Calculated properties

At the LAK on r2SCAN geometries level, AlSb (F-43m) with Ge on 3.12% of the Sb sites (5.4×10²⁰ cm⁻³) (periodic array of neutral dopants, at the undoped r2SCAN+rVV10 lattice, no spin-orbit coupling) (remark: not checked against measurements) shows a hole–dopant scattering potential (rms matrix element × cell volume) for states 0.51 Å⁻¹ apart and 0.21 eV from the band edge of 39 eV Å³. According to binary-encounter-Bethe (BEB) theory on G0W0 levels//ωB97X-D3(BJ), gaseous VS2 (name: vanadium disulfide) (remark: not checked against measurements) has a peak value of the total electron ionisation cross-section Q_ion of 12.4 Å² and an electron energy at the ionization cross section maximum of 62 eV. According to ωB97M-V/C-PCM//B3LYP-D4, the aqueous cleavage of the Si-O bond of SiF3-OAl(OH)3⁻ (a cluster model of a silicate of Al) by water (3 further explicit waters, in pure water, associative path) (remark: this method missed its lab check; the change with temperature is unreliable; the metal has fewer neighbors than in many solids, so may react far more easily than its film; the metal may hold too few waters; forms with a further bridge, which can be much lower, were left out) has a lg(k/s⁻¹) per bond from Eyring theory in pure H2O at 80 °C of 4.0 and a lg(k/s⁻¹) per bond from Eyring theory in pure H2O at 160 °C of 3.7. According to RPBE ΔSCF on r2SCAN+rVV10 geometries, a surface Mo atom (bonded to H and 10 Mo, and to Al of the adsorbate; level with the adsorbate-free surface's top heavy atom) beside intact adsorbed AlHMe2 on clean Mo(110) (coverage 0.89 per nm²) (remark: its lab check passed, but had no case like this; partly dissociated, with a bond stretched by over 18%; at best metastable, as a reacted form is lower) has an E_B(Mo 3d5/2) (E_F = 0, calibrated to one experimental line) of 227.60 eV and a ΔBE(Mo 3d5/2) vs. the substrate peak of -0.30 eV. At the RPBE on rescaled r2SCAN geometries level, NbSi2 (P6_222) shows an E_form of -0.53 eV per atom. Measurements on it find a formation enthalpy of -138.2 kJ/mol, or -0.4774 eV/atom. At the harmonic transition-state theory on RPBE//rev-vdW-DF2 level, the formation of Ni(PF3)3* and PF3* from Ni(PF3)4* on the Al/Ni-terminated (110) facet of NiAl already carrying 21.9 Ni adatoms per nm² (1.64 nm² cell) (remark: the program warned about an electronic state; only an estimate, as no saddle converged; may be too fast, as any rise to the separated fragments isn't counted; further bonds break past the saddle) shows a log10 of the fraction of gas-phase collisions with the surface that lead to reaction at 300 °C of -21.4. According to TASK, vacant O site near the boundary between non-crystalline La2O3 and non-crystalline SiO2 (2.4 Å into the amorphous La2O3 from interface 1) (remark: one site in one model; the same calculation in HSE06 missed its lab check) has an E_t − E_v (+1/0), a-La2O3 of 3.76 eV. At the r²SCAN level, a Zn atom (bonded to 4 O; 3.69 Å from the defect) at an O vacancy holding one H (charge -1; as H on metal; the missing O was bonded to 2 In and 2 Zn; nearest metals Zn at 1.8 Å, Zn at 1.9 Å, In at 2.1 Å, In at 2.6 Å and Zn at 3.7 Å) in amorphous phase of In-Ga-Zn-O with 3:1:1 cation stoichiometry (remark: not checked against measurements; a learned potential made the glass; it may ionize in a larger cell; metals trap two of the electrons, and in HSE06 such forms are almost never as stable as charge +1; without the cell's charged background, about 0.2 eV higher per unit of positive charge; with the core hole its sign may differ) shows an initial-state ΔBE(Zn 1s) vs. the Zn mean in the defect-free film of 0.16 eV and an initial-state chemical shift of the Zn 1s XPS binding energy from the same atom's defect-free value of 0.16 eV. At the DD-PBE0 on HSE06 geometries level, a Zn-on-Si substitution in zinc-blende Si0.5Ge0.5 (an ordered alloy, charge -1, spin 1/2, about Cs symmetry, nucleus: Ge with 3 Si at 2.38 to 2.39 Å and 1 Zn at 2.50 Å, with the most spin) (remark: probably depends on the cell's size; the isotropic part lacks core polarization) shows an isotropic ⁷³Ge hyperfine constant of -28.5 MHz and an anisotropic ⁷³Ge hyperfine coupling constant b (A∥ = a + 2b) of -10.1 MHz. According to r²SCAN, an In-on-Sn substitution next to an In-on-Sn substitution in rutile SnO2 (P4_2/mnm) (in its lowest form at each charge) (remark: the pair may not be bound; not checked against measurements) has a relaxation volume for q = -2, E_F at the VBM of 10.1 Å³, a relaxation volume ΔV_rel of the -2 charge state, Fermi energy at the conduction band edge of -7.1 Å³, a sensitivity of the defect formation energy to biaxial tensile strain in the (001) plane, charge state -2, electron chemical potential at the VBM of -146 meV/% and a formation energy change per unit tensile strain under [100] uniaxial stress, q = -2, E_F at the valence band maximum of -29 meV/%. At the r²SCAN level, an O atom (bonded to 1 Ga and 3 Zn; 3.74 Å from the defect) at an O vacancy holding two H (charge 0; as two H on metals; the missing O was bonded to 1 Ga and 3 Zn; nearest metals Ga at 1.8 Å, Zn at 2.0 Å, Zn at 2.7 Å, Zn at 2.8 Å and Zn at 3.1 Å) in amorphous Ga-Zn oxide (Ga:Zn = 1:5) (remark: not checked against measurements; a learned potential made the glass; with the core hole its sign may differ) shows an initial-state ΔBE(O 1s) vs. the O mean in the defect-free film of -0.01 eV and an initial-state chemical shift of the O 1s XPS binding energy from the same atom's defect-free value of -0.06 eV. According to r²SCAN, the Br interstitial in Ni2Al3 (P-3m1) (another low site, Br next to 6 Al and 1 Ni, host Ni displaced off the lattice sites, 0.78 Å from the nearest ideal Ni site) has a smallest ħω of the three localized Br modes in a rigid host lattice of 15 meV, a ħω_2 of Br in the frozen host (ω_1 ≤ ω_2 ≤ ω_3) of 19 meV and a highest of the three localised-mode energies of bromine (frozen host) of 24 meV.